When the V_C–Si_C complex in 4H-SiC (4H polytype, charge 0, on the C site with 4 Si at 1.89 Å and the C site with 4 Si at 1.88 to 1.90 Å, atom: Si with 4 Si at 2.16 to 2.23 Å, part of the defect) is calculated with HSE06 ΔSCF on r²SCAN geometries (remark: such values missed their lab check; the frozen core may make Si's shifts 10 to 20% too large), the core-level Si 2p binding-energy shift (relative to the mean over Si's sites in the perfect crystal) is -2.68 eV.

When wurtzite GaN with 4.17% Zn and 4.17% Si on the cation sublattice (σ = 0, single SQS configuration, Ga44Zn2Si2N48) is calculated with r²SCAN+rVV10, the density is 6.050 g/cm³, the effective polar phonon frequency (perpendicular to c) is 556 cm-1 and the effective polar phonon frequency (along c) is 535 cm-1.

We ran r²SCAN + Boltzmann transport with a constant relaxation time on W2B (#140) (after r2SCAN structural relaxation) (remark: this method missed its lab check on Hall coefficients for a constant mean free path; the lattice has imaginary phonons at 295 K in one or more functionals) and found that its ordinary weak-field Hall coefficient at 295 K (negative if electron-like) (field along a) is -2.97 ×10⁻¹⁰ m³/C, its ordinary weak-field Hall coefficient at 295 K (negative if electron-like) (field along c) is -2.27 ×10⁻¹⁰ m³/C and its ordinary weak-field Hall coefficient at 295 K (negative if electron-like) (averaged over directions) is -2.74 ×10⁻¹⁰ m³/C.

When a regular Si-O bond near the interface of SiO2 on Si0.75Ge0.25(001) strained to Si (0.8 Å into the amorphous SiO2 from interface 1, total charge 0, reaction: Si-O + H2 → Si-H + H-O) is calculated with RPBE + transition-state theory with a kT/h prefactor (remark: one path at one site in one model; not checked against measurements), the log10 of the zero-point-corrected forward rate per second (at 125 °C) is -27.1, the log10 of the zero-point-corrected forward rate per second (at 400 °C) is -10.5, the log10 of the zero-point-corrected reverse rate per second (at 125 °C) is 6.3 and the log10 of the zero-point-corrected reverse rate per second (at 400 °C) is 9.2.

When the W_Ir defect in IrAl (#221) is calculated with PBEsol (remark: not checked against measurements; may not be converged with the cell's size), the formation energy relative to that of W's most stable site (extreme Ir-rich limit, where a native defect costs no energy) is 0.00 eV, the formation energy relative to that of W's most stable site (extreme Al-rich limit, where a native defect costs no energy) is 0.00 eV and the formation energy relative to that of W's most stable site (chemical potentials midway between their two extremes) is 0.00 eV.

We ran r²SCAN+rVV10 on Ir_2 cluster adsorbed on W(110) (unreacted with the surface) (remark: this method missed its lab check) and found that its energy of the heaped or upright form less the flat-lying form is 4.60 eV.

We ran r²SCAN-D4//ωB97X-D3(BJ) on the gas-phase ion-pair formation e⁻ + Ta(NtBu)(NEt2) → Ta(NtBu)⁻ + NEt2⁺ (rearranged) + e⁻ (remark: not checked against measurements) and found that its thermochemical threshold energy at 0 K is 8.38 eV.

When N(CH3)2 adsorbed on the Si/Ti-terminated Ti5Si3(0001) surface is calculated with rev-vdW-DF2 (remark: the program warned about an electronic state), the net Bader charge on the adsorbate is -0.66 e, the work function change on adsorption (one adsorbate per 1.44 nm²) is -0.60 eV and the highest harmonic wavenumber of the adsorbate is 2961 cm-1.

We ran harmonic transition-state theory on r²SCAN+rVV10//rev-vdW-DF2 on the reaction Ru(tmm)(CO)2* → Ru(tmm)(CO)* + CO* on Al-terminated RuAl(100) (tmm: trimethylenemethane) (remark: the same calculation in rev-vdW-DF2 missed its lab check on barriers; a bond is so stretched that an adsorbate may be little more than its pieces; the barrier may be far too high, as the path may not begin at the reactant's lowest pose) and found that its log10 of the forward rate constant in s⁻¹ (200 °C) is -2.9, its log10 of the forward rate constant in s⁻¹ (300 °C) is -0.3 and its log10 of the forward rate constant in s⁻¹ (400 °C) is 1.5.

When wurtzite GaN alloyed with Lu at 25% of the cation sites (zero pressure, single Ga36Lu12N48 SQS realization, lowest switching path found with all atoms free to move independently, 48 f.u.) is calculated with r²SCAN+rVV10, the volume per cation site (at the transition state) is 25.40 Å³, the c/a ratio (at the transition state) is 1.591 and the calculated band gap (at the transition state) is 2.12 eV.

When the breaking of the germanium–germanium bond in GeH2(GeH3)-GeH3 (a molecular model of germanium) by H3PO4-assisted reaction with liquid water (direct mechanism with no adduct intermediate, 3 additional explicit waters, etchant concentration 1 mol/L) is calculated with ωB97M-V/SMD//B3LYP-D4 (remark: this method missed its lab check; the change with temperature is unreliable; ωB97M-V's barriers for Ge and SiGe are far above those from measured etch rates), the Gibbs energy barrier at 80 °C (largest rise from the reactants or any minimum reached first) is 188.8 kJ/mol, the log10 of the Eyring rate per bond in s⁻¹ (80 °C, 1 mol/L of etchant) is -15.1, the Gibbs energy barrier at 160 °C (largest rise from the reactants or any minimum reached first) is 204.6 kJ/mol and the log10 of the Eyring rate per bond in s⁻¹ (160 °C, 1 mol/L of etchant) is -11.7.

When the gas-phase reaction VI4 + H2O → VI3(OH) + HI is calculated with ωB97M-V//PBE0-D3(BJ) (remark: not checked against measurements), the reaction enthalpy at 298 K is -1.3 kJ/mol, the Gibbs energy of reaction at 298 K and 1 bar is -7 kJ/mol, the Gibbs energy of reaction at 500 K and 1 bar is -13 kJ/mol and the Gibbs energy of reaction at 700 K and 1 bar is -20 kJ/mol.